crystal	space group	system	functional	remark	result
Ba2Si5N8	Pmn21	interstitial Cu	the study of a defect (r2SCAN, against HSE06's band edges)	-	defect formation energy for a midgap Fermi level, minimized over the allowed atomic chemical potentials 3.08 eV; interstitial incorporation energy of copper from its elemental phase, with the Fermi level at the centre of the band gap 3.08 eV
(221) Ca2MgCu2 surface	C2/c	-	r2SCAN meta-GGA	-	E_surf 0.8 J/m2
(001) PrZnAl surface	C2/m	-	r2SCAN meta-GGA	-	E_surf 0.9 J/m2
(103) Dy3SiS2 surface	Immm	-	r2SCAN meta-GGA	on (103), with the saddle 0.02 eV below the gas	dissociative adsorption barrier of gas-phase NH3 (r2SCAN) 0.00 eV
AuIn5Se8	P-42m	-	r2SCAN+rVV10	-	average volume per atom 28 Å³ per atom
V9O17	P-1	(10-4) surface	r2SCAN+U	-	adsorption energy E_ads of NH3 on a surface metal or metalloid cation -1.71 eV
SmNiSb2	P4/nmm	-	r2SCAN+rVV10	-	average volume per atom 23 Å³ per atom
CuAsTe	C2/m	-	r2SCAN+rVV10	-	average volume per atom 25 Å³ per atom
Cd2Sn2AsP3	C2	-	r2SCAN+rVV10	-	average volume per atom 26 Å³ per atom
Na2ZnO2	P2_1/c	-	HSE06 hybrid DFT	-	calculated energy band gap 3.1 eV
ZrWO4	I4_1/amd	-	r2SCAN+rVV10	-	rigidity modulus 138 GPa; elastic modulus 357 GPa
(111) Pd5Se surface	C2/m	-	the study of adsorption in HSE06 (starting from r2SCAN's structures)	on one of two sides that nearly tie	energy of adsorption of CH3 from the Heyd–Scuseria–Ernzerhof (HSE06) functional 0.60 eV; HSE06 adsorption energy difference E_ads(C) − E_ads(CH3) 1.02 eV